Computed values

Calculations on the (110) surface plane of FeRh2In in Fm-3m (4.4-Å-thick slab) with r2SCAN yield a mean distance to the nearest neighbour of 2.544 Å, a distance between the film's outermost nuclei of 2.859 Å and a shortest distance between two atoms of 2.467 Å.
With PBEsol, we obtain for the (10-10) surface plane of C14 Laves phase UNi2 (12.6-Å-thick slab) a mean distance to the nearest neighbour of 2.518 Å, a distance between the film's outermost nuclei of 11.16 Å and a shortest distance between two atoms of 2.369 Å.
Calculations on the (010) surface plane of V4Pd in Fmmm (8.5-Å-thick slab) with r2SCAN yield a mean distance to the nearest neighbour of 2.518 Å, a distance between the film's outermost nuclei of 6.631 Å and a shortest distance between two atoms of 2.460 Å.
With r2SCAN, we obtain for the (010) surface plane of Nb3V5 in Cmmm (11.1-Å-thick slab) a mean distance to the nearest neighbour of 2.586 Å, a distance between the film's outermost nuclei of 9.055 Å and a shortest distance between two atoms of 2.486 Å.
Calculations on the (100) surface plane of IrGe in Pnma (11.1-Å-thick slab) with r2SCAN yield a mean distance to the nearest neighbour of 2.450 Å, a distance between the film's outermost nuclei of 10.09 Å and a shortest distance between two atoms of 2.425 Å.
With PBEsol, we obtain for the (100) surface plane of LaNbMnGe2 in I-4m2 (4.0-Å-thick slab) a mean distance to the nearest neighbour of 2.609 Å, a distance between the film's outermost nuclei of 2.678 Å and a shortest distance between two atoms of 2.479 Å.
Calculations on a 2D form of Hf2Ti2Se5Te3 in Pm (3-layer stack) with r²SCAN+D3(BJ) yield a mean distance to the nearest neighbour of 2.633 Å, a height between the outermost atoms of 16.57 Å and a mean spacing of the layers of 6.471 Å.
Calculations on the (010) surface plane of TiWO5 in Cm (5.7-Å-thick slab) with HSE06 yield a mean distance to the nearest neighbour of 1.760 Å, a distance between the film's outermost nuclei of 5.664 Å and a shortest distance between two atoms of 1.664 Å.
With r2SCAN, we obtain for the (11-20) surface of YPt2Ga in P63/mmc (10.8 Å film) a mean distance to the nearest neighbour of 2.655 Å, a distance between the film's outermost nuclei of 8.594 Å and a shortest distance between two atoms of 2.560 Å.
With PBEsol, we obtain for the (100) surface plane of CoCu3Al5 in I-4m2 (4.0-Å-thick slab) a mean distance to the nearest neighbour of 2.400 Å, a distance between the film's outermost nuclei of 3.294 Å and a shortest distance between two atoms of 2.288 Å.
Calculations on the (010) surface plane of Cu2HfS3 in P2_1/m (3.6-Å-thick slab) with r2SCAN yield a mean distance to the nearest neighbour of 2.262 Å, a distance between the film's outermost nuclei of 2.745 Å and a shortest distance between two atoms of 2.217 Å.
With r2SCAN, we obtain for the (100) surface plane of Sc4GeS3 in I4/mmm (5.2-Å-thick slab) a mean distance to the nearest neighbour of 2.596 Å, a distance between the film's outermost nuclei of 3.343 Å and a shortest distance between two atoms of 2.562 Å.
With r2SCAN, we obtain for the (110) surface plane of Nb2CrRuN2 in P4mm (4.3-Å-thick slab) a mean distance to the nearest neighbour of 2.068 Å, a distance between the film's outermost nuclei of 2.483 Å and a shortest distance between two atoms of 1.954 Å.
Calculations on the (100) surface of MoRh4Pt4 in I4/mmm (4.1 Å film) with r2SCAN yield a mean distance to the nearest neighbour of 2.612 Å, a distance between the film's outermost nuclei of 2.710 Å and a shortest distance between two atoms of 2.403 Å.
With HSE06, we obtain for the (11-20) surface plane of Cd4ZnSe5 in R3m (4.2-Å-thick slab) a mean distance to the nearest neighbour of 2.520 Å, a distance between the film's outermost nuclei of 2.628 Å and a shortest distance between two atoms of 2.383 Å.
With r2SCAN, we obtain for the (100) surface plane of V3Ga2 in P4/mbm (6.5-Å-thick slab) a mean distance to the nearest neighbour of 2.511 Å, a distance between the film's outermost nuclei of 5.614 Å and a shortest distance between two atoms of 2.501 Å.